{"compound": "InP", "space_group": "F-43m, No. 216", "system": "knocked-on indium atom, PKA coordinated by 4 P, 144-atom supercell, 0 K, recoil direction [-1 -0.72 0.65], 11° from the direction to a bonded neighbor, impact parameter 0.5 Å with the P atom 2.5 Å ahead, single trajectory, PKA energy 17.2 eV", "method": "r2SCAN molecular dynamics", "PE at 7.21 fs, referenced to the perfect lattice [eV]": 0.91, "PE at 11.57 fs, referenced to the perfect lattice [eV]": 2.58, "PE at 16.29 fs, referenced to the perfect lattice [eV]": 4.46, "PE at 23.48 fs, referenced to the perfect lattice [eV]": 4.30, "PE at 33.38 fs, referenced to the perfect lattice [eV]": 4.09, "PE at 50.12 fs, referenced to the perfect lattice [eV]": 7.30}
{"compound": "α-cristobalite SiO2(101) slab with a surface concentration of 4.9 F atoms per nm²", "system": "ligand transfer F* + HCOOH → HCOO* + HF, which hands HCOO to a top Si atom (originally bonded to 3 O and 1 F), A = 1.63 nm² per surface cell", "method": "transition-state theory on ωB97M-V//r2SCAN+rVV10 with a CCSD(T) cluster correction", "remark": "r2SCAN+rVV10 missed its lab check on barriers", "log10 of the rate per empty site in s⁻¹ for gas-phase reactant at 1 Torr crossing the barrier at 150 °C": -6.2, "log10 of the rate per empty site in s⁻¹ for gas-phase reactant at 1 Torr crossing the barrier at 250 °C": -4.9, "log10 of the rate per empty site in s⁻¹ for gas-phase reactant at 1 Torr crossing the barrier at 350 °C": -4.0, "log10 k (k in s⁻¹) at 150 °C, starting from the adsorbed state": 0.1, "log10 k (k in s⁻¹) at 250 °C, starting from the adsorbed state": 2.2, "log10 k (k in s⁻¹) at 350 °C, starting from the adsorbed state": 3.6}
{"compound": "splitting of surface-bound O3 into surface-bound O2 and one oxygen adatom on rhodium (211) precovered with methylcyclopentadienyl at an areal density of 1.7 nm⁻²", "system": "lateral cell area: 1.78 nm²", "method": "harmonic transition-state theory on RPBE//rev-vdW-DF2", "remark": "the layer rearranges into a lower form than its reference; it may split as it lands; the layer has a lower arrangement that the search missed; no saddle was found on the path", "log₁₀(k_−1/s⁻¹), reverse step, per site with θ = 1 for each reacting adsorbate, T = 300 °C": -10.0}
{"compound": "amorphous In-Ga-Zn oxide (In:Ga:Zn = 1:4:1)", "system": "O atom (bonded to 3 Ga; 2.50 Å from the defect) at interstitial H (charge -1; as H on metal; nearest metals Zn at 1.6 Å, Ga at 1.8 Å, Ga at 2.4 Å, Ga at 2.8 Å and Ga at 2.9 Å)", "method": "r²SCAN", "remark": "such values missed their lab check; a learned potential made the glass; usually not the lowest form at this charge; includes a lasting rearrangement of the glass", "electric quadrupole coupling constant C_Q of the O-17 nucleus [MHz]": 4.94, "asymmetry parameter η of the electric field gradient tensor": 0.54}